| compound | symmetry | theory | compression modulus [GPa] |
|---|---|---|---|
| Mo3LaSr3O12 | P-1, no. 2 | r2SCAN+U | 124 |
| MnBaO2 | P3_121, no. 152 | r2SCAN+U | 74 |